First-principles data

Al1 La2 Mg3 (R-3m) by r²SCAN → optical reflectivity R at 450 nm 62 %, optical reflectivity R at 550 nm 65 %, optical reflectivity R at 633 nm 65 %, optical reflectivity R at 650 nm 65 %
Co2 Nd1 P2 (I4/mmm) by r²SCAN → color coordinate L* 72, a* 2, b* 5, CIE 1976 a,b chroma 6